Calculated properties

crystal  case  functional  remark  core-level Mn 2p3/2 binding-energy shift (relative to Mn bonded to 8 C in gaseous Mn(MeCp)(CO)3) [eV]
silanol-terminated SiO2 (α-cristobalite, (101) face) with 4.9 single ≡Si–OH sites per nm²  Mn atom (in C5H5Mn; bonded to 5 C, and to 2 O of the surface) of the adsorbed product of the step O-H* + MnCp2 → O-Mn(C5H5)* + CpH, areal coverage of 0.61 per square nanometer  HSE06 ΔSCF on r²SCAN+rVV10 geometries  not checked against measurements; the product may have lower forms; less sure, as electrons probably drifted into a level that the hole pulls down; about the mean of a spin-split line; less sure for a transition metal in a compound  0.52